DFT results

Y3Fe4Ge2Si4 (Cmmm, #65) by DFT-r2SCAN → mass per unit volume 5.76 g/cc, energy above the convex hull of competing phases 49 meV per atom, cohesion energy 4.98 eV/atom, electronic DOS g(EF) 0.45 per eV per atom
Cu3WO5 (P2_1/m, #11) by r2SCAN+U → mass per unit volume 5.63 g/cc, energy above the convex hull of competing phases 141 meV per atom
WTc2O6 (P42/mnm) by r2SCAN+U → mass per unit volume 7.79 g/cc, energy above the convex hull of competing phases 22 meV per atom
Al2ZrO5 (C2/c, #15) by DFT-r2SCAN → mass per unit volume 4.09 g/cc, energy above the convex hull of competing phases 170 meV per atom, cohesion energy 6.69 eV/atom
SrCoPd (P-3m1, #164) by DFT-r2SCAN → mass per unit volume 5.55 g/cc, energy above the convex hull of competing phases 343 meV per atom, cohesion energy 3.60 eV/atom, electronic DOS g(EF) 0.61 per eV per atom
Mn3Ni2Be20Al5 (C2) by DFT-PBEsol → mass per unit volume 3.69 g/cc, energy above the convex hull of competing phases -38 meV per atom, electronic DOS g(EF) 0.32 per eV per atom
Cu2PdSi (C2/c, #15), no spin by DFT-r2SCAN → mass per unit volume 8.57 g/cc, cohesion energy 4.40 eV/atom, electronic DOS g(EF) 0.285 per eV per atom
In9B (P2_1/m, #11) by DFT-r2SCAN → mass per unit volume 7.05 g/cc, cohesion energy 2.74 eV/atom, electronic DOS g(EF) 0.37 per eV per atom
RbTlFeCrVO5(PO4) (Pnma) by r2SCAN+U → mass per unit volume 4.69 g/cc, energy above the convex hull of competing phases 3 meV per atom
BiAuHfTe4 (C2/m, #12) by r2SCAN+rVV10 → mass per unit volume 7.93 g/cc, energy above the convex hull of competing phases 84 meV per atom, cohesion energy 3.74 eV/atom
In2HfO5 (Pnma, #62) by DFT-r2SCAN → mass per unit volume 7.94 g/cc, energy above the convex hull of competing phases 111 meV per atom, cohesion energy 5.64 eV/atom
Co2NiCu3As3 (P4/nmm, #129) by r2SCAN+rVV10 → mass per unit volume 8.46 g/cc, energy above the convex hull of competing phases 96 meV per atom, cohesion energy 4.13 eV/atom, electronic DOS g(EF) 0.58 per eV per atom